DFT results

crystal  case  functional  remark  ⁶⁹Ga nuclear quadrupole coupling eQV_zz/h [MHz]  nuclear quadrupole coupling asymmetry η  site spin magnetisation (Voronoi-cell integration) [electrons]  local s-channel spin population (PAW-sphere projection) [electrons]  spin-up minus spin-down p occupation in the atom's PAW sphere [electrons]  d-orbital spin population in the atom's PAW sphere [electrons]
wurtzite GaN  complex of Mn substituting for Ga and a Ga vacancy, charge 0, spin 5/2, about Cs symmetry, nucleus: Ga with 4 N at 1.92 to 1.95 Å, 5.54 Å from the atom with the most spin, mean of 2 alike  HSE06  may be spin-contaminated  11.4  0.22  -0.005  -0.006  -0.011  0.009
monoclinic Ga2O3  complex of Ca substituting for Ga and a Ga vacancy, charge -1, spin 1/2, on the Ga site with 4 O at a mean 1.84 Å and the Ga site with 6 O at a mean 2.00 Å, about C1 symmetry, nucleus: Ga with 4 O at 1.80 to 1.97 Å, 2.71 Å from the atom with the most spin  HSE06  -  47.2  0.87  -0.003  -0.002  -0.005  0.002